Task: estimate the r2SCAN+rVV10 result for AlHTe in P21/c.
Answer: ΔE_f -0.30 eV/atom

Q: What does r2SCAN+rVV10 give for BaSnSb2S6 in P21/m?
A: The ΔE_f is -0.80 eV/atom.

Task: estimate the r²SCAN result for SrP2Se6 in Cmmm.
Answer: ΔE_f -0.50 eV/atom

Task: estimate the r²SCAN result for trigonal Y₃SbAs₂ in P3̄m1, #164.
Answer: ΔE_f -1.66 eV/atom

Q: What does r²SCAN give for orthorhombic Ga₂ScN₃ in Cmc2₁, #36?
A: The ΔE_f is -1.03 eV/atom.

Task: estimate the r2SCAN+rVV10 result for monoclinic TaIrO₅ in P2₁/c, #14.
Answer: ΔE_f -1.93 eV/atom

Q: What does r2SCAN+rVV10 give for monoclinic Sn₂Ga₂O₅ in P2₁/c, #14?
A: The ΔE_f is -1.80 eV/atom.

Task: estimate the r²SCAN result for monoclinic NbCu₂O₃ in Pc, #7.
Answer: ΔE_f -1.78 eV/atom

Q: What does r²SCAN give for K4NbB3N6 in Im-3m?
A: The ΔE_f is -0.53 eV/atom.

Q: What does r²SCAN give for trigonal Os₈Ta₂₁C₁₈ in P3̄, #147?
A: The ΔE_f is -0.51 eV/atom.

Task: estimate the r²SCAN result for tetragonal MoNbBa₂O₆ in I4₁/amd, #141.
Answer: ΔE_f -2.92 eV/atom

Task: estimate the r2SCAN+U+rVV10 result for triclinic VSbO₄Se in P1, #1.
Answer: ΔE_f -1.75 eV/atom

Q: What does r2SCAN+U give for rhombohedral Fe₂FrCl₇ in R3̄m, #166?
A: The ΔE_f is -1.03 eV/atom.

Q: What does r²SCAN give for triclinic Nb₄Li₃O₁₂ in P1, #1?
A: The ΔE_f is -2.66 eV/atom.

Q: What does r2SCAN+rVV10 give for orthorhombic Mg₃SbP in Ibca, #73?
A: The ΔE_f is -0.61 eV/atom.

Q: What does r²SCAN give for Ta5Sn4 in P4/m?
A: The ΔE_f is 0.16 eV/atom.

Q: What does r²SCAN give for Al3BC3 in P63/mmc?
A: The ΔE_f is -0.22 eV/atom.

Task: estimate the r²SCAN result for monoclinic Ni₂Zr₅Th in P2₁/m, #11.
Answer: ΔE_f -0.18 eV/atom

Task: estimate the r²SCAN result for hexagonal Ta₃O₄N in P6₃/m, #176.
Answer: ΔE_f -2.48 eV/atom

Task: estimate the r2SCAN+rVV10 result for triclinic Au₂GeMoO₆ in P1̄, #2.
Answer: ΔE_f -1.34 eV/atom

Q: What does r²SCAN give for hexagonal RuCo₄La in P6̄m2, #187?
A: The ΔE_f is 0.06 eV/atom.

Task: estimate the r²SCAN result for orthorhombic VFe₃O₆ in Pna2₁, #33.
Answer: ΔE_f -1.91 eV/atom

Task: estimate the r²SCAN result for rhombohedral BaO in R3̄, #148.
Answer: ΔE_f -2.62 eV/atom
In experiments on BaO (Fm-3m), the formation enthalpy is -558 kJ/mol, or -2.89 eV/atom (298 K).

Task: estimate the r²SCAN result for triclinic CuNaF₃.
Answer: ΔE_f -2.33 eV/atom

Task: estimate the r²SCAN result for NbSi in Pnma (no spin).
Answer: ΔE_f -0.59 eV/atom

Q: What does r2SCAN+rVV10 give for MgSb3 in Im-3 (no spin)?
A: The ΔE_f is -0.07 eV/atom.

Q: What does r2SCAN+U give for trigonal OsTi₄La₇O₂₁ in P3̄c1, #165?
A: The ΔE_f is -3.44 eV/atom.

Task: estimate the r²SCAN result for rhombohedral Mn₂TaC₂ in R3̄m, #166.
Answer: ΔE_f -0.24 eV/atom

Q: What does r²SCAN give for tetragonal Mg₂SrGe in P4/nmm, #129?
A: The ΔE_f is -0.28 eV/atom.

Task: estimate the r²SCAN result for tetragonal Al₂Au₂Zr in I4/mmm, #139.
Answer: ΔE_f -0.45 eV/atom

Q: What does r2SCAN+U give for monoclinic Fe₈Ni₃TeO₁₈ in Pc, #7?
A: The ΔE_f is -1.53 eV/atom.

Task: estimate the r²SCAN result for orthorhombic IrNb₅Ta₆ in Immm, #71.
Answer: ΔE_f -0.17 eV/atom